{"formula": "V2Ir3Si", "sg": "P4/mmm", "xc": "TM", "formation energy [eV per atom]": -0.58}
{"formula": "Al₂GaN₄Sc", "sg": "No. 156", "case": "-0.5% uniaxial strain along [0001]", "xc": "MACE-MPA-0 (machine-learned potential)", "energy relative to the unstrained cell [meV/atom]": 0.200, "uniaxial stress, positive in tension [GPa]": -1.074}
{"formula": "ScSnTe", "sg": "No. 129", "case": "at 1 GPa", "xc": "DFT-LDA", "lowest optical phonon at the zone centre (negative if imaginary) [cm⁻¹]": 41.54}
{"formula": "AlMnTe", "sg": "No. 216", "xc": "HSE06 hybrid DFT", "remark": "not the ground state; without LO-TO splitting", "highest zone-center phonon [cm⁻¹]": 77}